## CaPdP in Pmc21
vdW-DF2 results
atomic volume: 21 Å^3/atom

## Y3Pd3Ag2 in P6_3/mcm, (10-11) slab, 8.8 Å thin film
HSE results
mean density of states in a window of roughly ±0.2 eV centred on EF: 0.487 states/eV per atom

## MgSc2Ru4Al in P4/mmm, neutral Al vacancy (V_Al), supercell of 32 atoms
r2SCAN+SOC results
mean density of states in a window of roughly ±0.4 eV centred on EF: 0.735 states/eV per atom

## Sr2NbO4 in I4/mmm, neutral Nb vacancy (V_Nb), 35-atom supercell, referenced to the pure elements
OFR2 results
remark: doubtful: it includes the strain energy of another functional's geometry
ΔEf: 1.0 eV

## Sc6FeSe2 in P-62m, (10-10) slab, 6.3 Å thin film
PET-OMat-S (machine-learned potential) results
specific surface energy: 0.5 J m-2

## MgMoRh2 in P4/mmm, Ca dopant on a Mg site (Ca_Mg), 1-in-8 replacement
GAM results
mean density of states in a window of roughly ±0.4 eV centred on EF: 0.754 states/eV per atom

## Pd6Sn2Si, slab model of the (10-10) surface, ~12 Å thick, indexed on the ordered crystal's axes, outermost Pd replaced by Ag
GGA-PBEsol results
work function φ: 4.5 eV

## In4Al2P5As in Cm, S dopant on a P site (S_P) (site 3 of 5), 1-in-15 replacement
HSE results
theoretical largest Eg near the Fermi energy: 1.744 eV
theoretical E_gap (HOMO-LUMO): 0.000 eV